formula  space group  system  method  remark  result
NiGe2(111)  Fm-3m, No. 225  13.1 Å film  r²SCAN  -  work function 4.54 eV
TiPd5Sb  P4/mmm, No. 123  lead incorporated on the antimony sublattice, 1 in 4  DFT-LDA  doubtful: it includes the strain energy of another functional's geometry  substitution energy 0.45 eV
Na2AgSbBr6  R3, No. 146  -  r²SCAN  -  length of lattice vector a 7.292 Å; lattice parameter c 19.64 Å
InSb3SeTe5  R3m, No. 160  neutral missing tellurium atom (site 4 of 5), 40-atom cell  r2SCAN+D3(BJ)  -  mean radial shift ⟨Δr⟩ of the defect's first neighbours (negative if inward) -0.110 Å; maximum host-atom displacement 0.149 Å
Pt4SSe4Te3  P1, No. 1  antimony incorporated on the platinum sublattice (next to 1 S, 1 Se and 4 Te), 1 in 8  r2SCAN+rVV10  -  density of states within about 0.4 eV of the Fermi energy 0.229 states/eV per atom
Mg2GeO4  R-3  neutral Mg vacancy (site 2 of 2), 42-atom cell, from the pure elements  GGA-PBEsol  -  formation energy 8.17 eV
BaZn3Ga  I4mm, No. 107  -  r²SCAN  -  density of states within about 0.4 eV of the Fermi energy 0.519 states/eV per atom
YScAsTe(11-20)  R3m, No. 160  10.0 Å film  r²SCAN  -  work function 3.43 eV
Ta2W5Mo  Pbam  neutral Ta vacancy, 32-atom cell, from the pure elements  TM  doubtful: it includes the strain energy of another functional's geometry  formation energy 5.42 eV
Gd3YO6  R-3, No. 148  titanium incorporated on the yttrium sublattice (site 2 of 2), 1 in 4  r²SCAN  -  total magnetic moment per cell 85 μ_B; maximum local spin moment 6.918 μ_B
Ti2Ta2Zn  Fmmm, No. 69  -  r²SCAN  -  volume per atom 16.9 Å^3/atom
Pb3Sn2S3Se2  Cm, No. 8  antimony incorporated on the selenium sublattice (next to 6 Pb), 1 in 6  DFT-LDA  doubtful: it includes the strain energy of another functional's geometry  substitution energy 1.77 eV